hybrid DFT (HSE06) gives Ba$_\text{Hf}$ in monoclinic HfO$_{2}$ [No. 14] (charge -1, spin 1/2, about C1 symmetry, nucleus: Hf with 7 O at 2.02 to 2.32 Å, 2.12 Å from the atom with the most spin) (remark: this charge is never the stable one; the isotropic part lacks core polarization) a principal ¹⁷⁷Hf hyperfine value (smallest in size) of -2.37 MHz, a principal ¹⁷⁷Hf hyperfine value (middle in size) of -6.93 MHz and a principal ¹⁷⁷Hf hyperfine value (largest in size) of -7.19 MHz.